Calculated properties

With r²SCAN, we obtain for Mn3Co3Sb2 (space group R-3m, No. 166) a crystal density of 7.85 g/cm^3, a cohesive energy Ec of 3.77 eV/atom and a N(EF) of 0.59 per eV per atom.
With r²SCAN, we obtain for CrTi3O8 (space group Cmmm) (remark: the magnetic order is undecided) a magnetization M of 0.00 μ_B/atom.